First-principles data

[r2SCAN+rVV10] free-standing (001) slab of polar orthorhombic (Pca21) HfO2 with 6 cation layers, c-axis polarization, 1×2 cell (52 Å²) containing 1 O vacancy and 1 Ba in place of Hf, the dopants in the outermost cation plane on the P− side, with 2 OH⁻ adsorbed on P+ and 2 H⁺ on P− (remark: this method missed its lab check; the doped film is only metastable with the dopants in the middle; includes a lasting rearrangement of the host with the dopants in the middle): segregation energy from the film's middle (negative if favorable) = -2.896 eV per Ba